Calculated properties

Cu2Na4RbCsS4 [Cmmm] by hybrid DFT (HSE06) (remark: doubtful: it includes the strain energy of another functional's geometry) → energy of mixing from CsNa2CuS2 and RbNa2CuS2 in the I4/mmm structure 0.693 meV/atom